[r²SCAN+rVV10] a-SiO2 with 4.1 OH/nm², etch step (*O)3Si(OH) + HCl(g) → (*O)3SiCl + H2O(g) (HCl replacing OH), initial d(Si–O) = 1.60, 1.63, 1.64, 1.64 Å at one Si site, 1.45 nm² supercell (remark: one patch of a glass that a learned potential made; one site of one small amorphous model; the surface is metastable, as it has a lower form): Bader charge of the reacting Si atom at the transition state = 3.30 e, Bader charge of the reacting O atom at the transition state = -1.36 e, Bader charge of the reacting Cl atom at the transition state = -0.71 e, Bader charge of the reacting H atom at the transition state = 0.65 e